Compound	Space group	System	Theory	Remark	Surface energy [J m⁻²]
Ca2Sc2Sb2P	I4/mmm	(100) surface, 7.2 Å film	r²SCAN+SOC	doubtful: it includes the strain energy of another functional's geometry	0.71
InSn	Pmmn	(001) surface, 6.7 Å film	HSE06	doubtful: it includes the strain energy of another functional's geometry	0.24
Fr2ThI6	P-3m1	(10-10) surface, 14.5 Å film	GAM	-	0.08
RhSn	P63/mmc	(10-10) surface, 10.1 Å film	r²SCAN+SOC	doubtful: it includes the strain energy of another functional's geometry	1.21
Ru2GeSi	P21	(100) surface, 9.5 Å film	PBEsol	-	2.07
ordered Sr0.2Ca0.8S(010)	C2/m	8.1 Å film	PBEsol	-	0.95
K2AgAuTe2 (potassium silver gold telluride)	P-6m2	(11-20) surface, 4.7 Å film	WC	doubtful: it includes the strain energy of another functional's geometry	0.39
BaCa2P2 (barium calcium phosphide)	P-3m1	(10-11) surface, 3.6 Å film	r2SCAN	-	0.54